formula & space group & case & theory & result \\
\hline
PbSnSSe & Pmm2 & -1.5% biaxial strain in the (001) plane & DFT-r2SCAN & volume per atom 27 A^3/atom \\
CdZnTe2 & P3m1 & - & DFT-PBE & calculated minimum direct band gap 0.636 eV \\